First-principles data

Formula; Space group; System; Method; Remark; Result
delafossite CuRhO2; -; -; PW91; -; formation energy -0.67 eV/atom
Ta2AsP; -; (010) film, about 8 Å thick ({100} on the underlying tetragonal axes), with Ge for the outermost As; r2SCAN+SOC; -; work function 4.73 eV
Al2Cu (110) surface; Pmmm; t_film = 8.7 Å; AM05; -; density of states within about 0.2 eV of the Fermi level 0.408 states/eV per atom
Ge6Si; P1; Al_Ge defect (site 1 of 12), 1/24 substitution; DFT (PBEsol); doubtful; substitution energy 0.44 eV
Fe3Ge; Pm-3m; -; DFT (PBE); doubtful: it includes the strain energy of another functional's geometry; formation energy -0.09 eV/atom
InAlO3 (11-20) surface; R3m; t_film = 9.7 Å; r2SCAN meta-GGA; -; "mean distance to the nearest neighbour 1.892 Å; distance between the film's outermost nuclei 8.623 Å; shortest distance between two atoms 1.717 Å"
lithium aluminate (LiAlO2); P4_12_12; -; DFT (PBEsol); -; electron effective mass 0.47 m_e
TiMo7N8; P3m1; Ti_Mo^{0} defect (site 1 of 3), 32 atoms per supercell; r2SCAN meta-GGA; -; "mean outward shift of the defect site's first shell of neighbours -0.016 Å; largest shift of a host atom 0.126 Å"
strontium hexaboride (SrB6); Pm-3m; (110) surface, t_film = 11.8 Å; DFT (PBEsol); -; "mean distance to the nearest neighbour 1.872 Å; distance between the film's outermost nuclei 10.55 Å; shortest distance between two atoms 1.631 Å"
Cd4S3O; Pm-3m; -; MACE-MPA-0 (machine-learned potential); -; formation energy -0.54 eV/atom
Ga5AlAs6; P3m1; In substituting for Ga (site 3 of 5), 1 in 20; DFT (PBE); doubtful: it includes the strain energy of another functional's geometry; substitution energy 0.41 eV
AlGa2As3 (11-20) surface; P3m1; t_film = 10.0 Å; rev-vdW-DF2; -; calculated smallest direct gap 1.148 eV